At the DFT (LDA) level, GaN with 33.3% cation-site Lu doping in the layered-hexagonal (h-BN-type) phase, layers held planar (film constrained in plane to the (0001) net of the wurtzite phase, equibiaxial strain +3%, alloy modeled by one Ga32Lu16N48 SQS) (remark: not checked against measurements) shows an energy difference from the wurtzite film, E − E_film(wurtzite) of 199.6 meV per formula unit.
At the r2SCAN+rVV10 level, layered hexagonal (held flat) Al0.75Sc0.25N with Zr on 6.25% of the cation sites and compensating vacancies on 2.08% of the cation sites (clamped to the wurtzite phase's (0001) plane at -2% biaxial strain, one quasi-random Al32Sc12Zr3N48 cell) (remark: not checked against measurements) shows an energy difference from the wurtzite film, E − E_film(wurtzite) of 321.4 meV per formula unit.
According to DFT-r2SCAN, ZnO with 25% cation-site Cd doping in the layered-hexagonal (h-BN-type) phase, layers held planar (film constrained in plane to the (0001) net of the wurtzite phase, equibiaxial strain -3%, alloy modeled by one Zn36Cd12O48 SQS) (remark: not checked against measurements) has an energy difference from the wurtzite film, E − E_film(wurtzite) of 330.4 meV per formula unit.
According to HSE06 on r2SCAN+rVV10 geometries, (Mg, Hf) co-doped layered hexagonal AlN with 16.7% Mg and 16.7% Hf on the cation sites, layers held flat (film constrained in plane to the (0001) net of the wurtzite phase, equibiaxial strain -3%, alloy modeled by one Al32Mg8Hf8N48 SQS) (remark: not checked against measurements) has an energy difference from the wurtzite film, E − E_film(wurtzite) of 482.6 meV per formula unit.
At the r2SCAN+rVV10 level, (Mg, Hf) co-doped layered hexagonal GaN with 16.7% Mg and 16.7% Hf on the cation sites, layers held flat (film constrained in plane to the (0001) net of the wurtzite phase, equibiaxial strain 0%, alloy modeled by one Ga32Mg8Hf8N48 SQS) (remark: not checked against measurements) shows an energy difference from the wurtzite film, E − E_film(wurtzite) of 344.3 meV per formula unit.
According to DFT (LDA), layered hexagonal (held flat) GaN with Mg on 8.33% of the cation sites and Si on 8.33% of the cation sites (clamped to the wurtzite phase's (0001) plane at +2% biaxial strain, one quasi-random Ga40Mg4Si4N48 cell) (remark: not checked against measurements) has an energy difference from the wurtzite film, E − E_film(wurtzite) of 435.7 meV per formula unit.
At the DFT-PBEsol level, layered hexagonal (held flat) GaN with In on 8.33% of the cation sites (clamped to the wurtzite phase's (0001) plane at -3% biaxial strain, one quasi-random Ga44In4N48 cell) (remark: not checked against measurements) shows an energy difference from the wurtzite film, E − E_film(wurtzite) of 646.9 meV per formula unit.
At the HSE06 on r2SCAN+rVV10 geometries level, (Mg, Hf) co-doped layered hexagonal GaN with 8.33% Mg and 8.33% Hf on the cation sites, layers held flat (film constrained in plane to the (0001) net of the wurtzite phase, equibiaxial strain -2%, alloy modeled by one Ga40Mg4Hf4N48 SQS) (remark: not checked against measurements) shows an energy difference from the wurtzite film, E − E_film(wurtzite) of 548.0 meV per formula unit.
At the DFT-r2SCAN level, (Mg, Zr) co-doped layered hexagonal AlN with 16.7% Mg and 16.7% Zr on the cation sites, layers held flat (film constrained in plane to the (0001) net of the wurtzite phase, equibiaxial strain -2%, alloy modeled by one Al32Mg8Zr8N48 SQS) (remark: not checked against measurements) shows an energy difference from the wurtzite film, E − E_film(wurtzite) of 400.4 meV per formula unit.
At the DFT (LDA) level, GaN with 16.7% cation-site In doping in the layered-hexagonal (h-BN-type) phase, layers held planar (film constrained in plane to the (0001) net of the wurtzite phase, equibiaxial strain +1%, alloy modeled by one Ga40In8N48 SQS) (remark: not checked against measurements) shows an energy difference from the wurtzite film, E − E_film(wurtzite) of 505.5 meV per formula unit.
At the r2SCAN+rVV10 level, (Zn, Hf) co-doped layered hexagonal GaN with 8.33% Zn and 8.33% Hf on the cation sites, layers held flat (film constrained in plane to the (0001) net of the wurtzite phase, equibiaxial strain 0%, alloy modeled by one Ga40Zn4Hf4N48 SQS) (remark: not checked against measurements) shows an energy difference from the wurtzite film, E − E_film(wurtzite) of 451.1 meV per formula unit.
At the HSE06 on r2SCAN+rVV10 geometries level, (Ca, Hf) co-doped layered hexagonal AlN with 16.7% Ca and 16.7% Hf on the cation sites, layers held flat (film constrained in plane to the (0001) net of the wurtzite phase, equibiaxial strain +2%, alloy modeled by one Al32Ca8Hf8N48 SQS) (remark: not checked against measurements) shows an energy difference from the wurtzite film, E − E_film(wurtzite) of 203.8 meV per formula unit.
At the DFT-PBEsol level, layered hexagonal (held flat) GaN with Mg on 16.7% of the cation sites and Ti on 16.7% of the cation sites (clamped to the wurtzite phase's (0001) plane at +2% biaxial strain, one quasi-random Ga32Mg8Ti8N48 cell) (remark: not checked against measurements) shows an energy difference from the wurtzite film, E − E_film(wurtzite) of 249.8 meV per formula unit.